Computed values

NpOS (P4/nmm, No. 129), S-site P (P_S), 1/8 substitution / PET-OMat-S (machine-learned potential) / substitution energy: 1.92 eV
Ti4CO5 (P-1, No. 2), neutral O vacancy defect (Vac_O) (site 3 of 3), 30-atom supercell / r2SCAN meta-GGA / mean outward shift of the defect site's first shell of neighbours: 0.086 Å / largest shift of a host atom: 0.107 Å
Al3GaSi2O10 (Cm, No. 8) / DFT (PBEsol) / mean electron mass: 0.44 electron masses
Sr4Mg3Zn2 (C2/m), (110) surface, 17.0 Å film / r2SCAN meta-GGA / mean distance to the nearest neighbour: 3.062 Å / distance between the film's outermost nuclei: 16.73 Å / shortest distance between two atoms: 2.744 Å
HfPd5In4 (P4/mmm, No. 123) / PET-OMat-S (machine-learned potential) / bulk modulus: 105 GPa
Rb2As2SSe3 (P1, No. 1), neutral Se on the S site (Se_S), 32-atom cell, chemical potentials of the pure elements / DFT-LDA (remark: doubtful: it includes the strain energy of another functional's geometry) / defect formation energy: 0.28 eV
Pd2Co2Ni2Si3 (Amm2, No. 38) / SOGGA / volume: 11.7 Å³ per atom
lacunar spinel V4GaSe8 (F-43m, No. 216), vanadium-site Fe (Fe_V), doped with 25% iron / HSE06 hybrid DFT / net spin moment of the cell: 4 μB / largest spin moment on one atom: 2.957 μB
scheelite-type LiScF4 (001) surface, d_slab = 5.0 Å / r2SCAN meta-GGA / surface energy: 0.49 J/m²
PtGaAl4 (110) surface (I41/amd, No. 141), d_slab = 6.3 Å / r2SCAN meta-GGA / density of states within about 0.2 eV of the Fermi level: 0.406 states/eV per atom
NbVB (I4/mmm), (100) surface, 6.6 Å film / DFT (PBEsol) / density of states within about 0.2 eV of the Fermi level: 0.856 states/eV per atom
Sr5CaO6 (C2/m, No. 12) / HSE06 hybrid DFT / volume: 16.6 Å³ per atom
Mn3P (Cmcm), (001) surface, 3.4 Å film / HSE06 hybrid DFT (remark: not the ground state) / net moment: 3.20 μB per atom
Tl2MnSnTe4 (I-42m, No. 121), neutral Te on the Sn site (Te_Sn), 32-atom supercell / r2SCAN meta-GGA (remark: not the ground state) / mean outward shift of the defect site's first shell of neighbours: 0.144 Å / largest shift of a host atom: 0.168 Å
Fr4OCl2 (100) surface (I4/mmm, No. 139), d_slab = 8.7 Å / HSE06 hybrid DFT / ionization potential: 2.61 eV
Cs2ThI2Br4 (I4/mmm, No. 139) / PET-OMat-S (machine-learned potential) / volume: 46.7 Å³ per atom
GeCu2O4 (C2/c), Ag substituting for Cu, 1 in 8 / DFT (PBEsol) (remark: doubtful: it relaxed to a cell whose proportions differ from the given one's by over 8%) / net spin moment of the cell: 1.917 μB / largest spin moment on one atom: 0.565 μB
IrCo (10-11) surface (P-3m1, No. 164), d_slab = 6.6 Å / DFT (PBEsol) / work function: 4.78 eV
ScSiTe3 (P-31m, No. 162), nanosheet, 2-layer-thick film / DFT-LDA / theoretical smallest direct gap: 0.860 eV
MgHg2SSe2 (Cmc21, No. 36) / mTASK / theoretical smallest direct gap: 1.643 eV
U4Re7Si6 (Im-3m, No. 229) / PBEsol+SOC / density of states within about 0.4 eV of the Fermi level: 0.905 states/eV per atom
Ca2Al2O5 (Ima2), Cu substituting for Ca, 1 in 8 / HSE06 hybrid DFT / substitution energy: 5.79 eV
ZrNi2Si2 (I4/mmm, No. 139), Zr-site Cr (Cr_Zr), 1/5 substitution / vdW-DF2 (remark: doubtful: it includes the strain energy of another functional's geometry) / substitution energy: 2.88 eV
T′-La2CuO4, La-site Ta (Ta_La), 1/10 substitution / MACE-MPA-0 (machine-learned potential) / substitution energy: 0.30 eV